DFT results

| Compound | Symmetry | System | Functional | Remark | Substitution energy [eV] |
|---|---|---|---|---|---|
| Pd2B | #58 | Pd-site Bi, 1 of 16 replaced | PBEsol | - | 2.70 |
| B2 VRu | #221 | vanadium-site Ag, 1 of 16 replaced | HSE06 | - | -0.01 |
| In4NPAs2 | Pm | Cd substituting for In (site 1 of 4), 1 in 16 | vdW-DF2 | - | 0.64 |
| GeAs2Te4 | #166 | Te-site Cl (6-fold site), 1 of 16 replaced | vdW-DF2 | doubtful: it includes the strain energy of another functional's geometry | -1.41 |